Computed values

- MgPt9Al2 [P4/mmm], Si substituting for Al, 1 in 8: r²SCAN electronic DOS in a window of about ±0.4 eV centered on the Fermi energy 0.605 states/eV per atom
- Co3Rh5Zn4B4 [P1, No. 1]: r²SCAN electronic DOS in a window of about ±0.4 eV centered on the Fermi energy 0.510 states/eV per atom, formation energy referenced to the Cmcm phases of Rh2ZnB and Co2ZnB 33.65 meV per atom
- Co4Cu5AgAl4 [P-1, No. 2]: GGA-PBEsol electronic DOS in a window of about ±0.4 eV centered on the Fermi energy 0.712 states/eV per atom
- cubic PrAlO3: GGA-PBEsol electronic DOS in a window of about ±0.4 eV centered on the Fermi energy 1.116 states/eV per atom, spin polarisation near the Fermi level 100 %, largest on-site spin moment 1.899 Bohr magnetons
- FeZnO3 [R-3, No. 148], Hg_{Zn} center, substitution level 1/8: GGA-PBEsol electronic DOS in a window of about ±0.4 eV centered on the Fermi energy 0.518 states/eV per atom, spin polarisation near the Fermi level -95.83 %, net spin magnetic moment per cell 16 Bohr magnetons, largest on-site spin moment 1.594 Bohr magnetons
- BaAg2 [Cmmm, No. 65], In_{Ag} center, substitution level 1/16: HSE06 electronic DOS in a window of about ±0.4 eV centered on the Fermi energy 0.433 states/eV per atom
- RhNi5In3Sn3 [Pmm2], neutral Sn vacancy (next to 3 In, 4 Ni and 2 Rh), 24-atom cell: r2SCAN+rVV10 electronic DOS in a window of about ±0.4 eV centered on the Fermi energy 0.502 states/eV per atom
- Mn2FeCoN4 [I-4, No. 82], Mg_{Mn} center (site 1 of 2), substitution level 1/8: GGA-PBEsol electronic DOS in a window of about ±0.4 eV centered on the Fermi energy 0.697 states/eV per atom
- 1T-ZrTe2 [P-3m1, No. 164], Sr_{Zr} center, substitution level 1/9: TM (remark: doubtful) electronic DOS in a window of about ±0.4 eV centered on the Fermi energy 0.307 states/eV per atom
- Ru2Al3 [I4/mmm]: vdW-DF3-opt1 electronic DOS in a window of about ±0.4 eV centered on the Fermi energy 0.330 states/eV per atom
- ZrNi4P2 [P42/mnm, No. 136], W_{Zr} center, substitution level 1/4: HSE06 electronic DOS in a window of about ±0.4 eV centered on the Fermi energy 0.452 states/eV per atom
- SrCaBi6 [P4/mmm], neutral Ca vacancy, 32-atom cell: HSE06 (remark: doubtful) electronic DOS in a window of about ±0.4 eV centered on the Fermi energy 0.464 states/eV per atom
- Nb2W2Mo3C7 [P3m1], Ag substituting for Mo (site 2 of 3), 16.7% Ag: r²SCAN electronic DOS in a window of about ±0.4 eV centered on the Fermi energy 0.335 states/eV per atom
- cubic BaNbO3, Zn_{Nb} center, substitution level 1/8: HISS (remark: doubtful) electronic DOS in a window of about ±0.4 eV centered on the Fermi energy 0.101 states/eV per atom
- NbAu2 [P6/mmm, No. 191], Li_{Nb} center, substitution level 1/9: GGA-PBEsol electronic DOS in a window of about ±0.4 eV centered on the Fermi energy 0.374 states/eV per atom
- YCu4Al2 [I4/mmm, No. 139], Au_{Cu} center, substitution level 1/16: vdW-DF-C09 electronic DOS in a window of about ±0.4 eV centered on the Fermi energy 0.361 states/eV per atom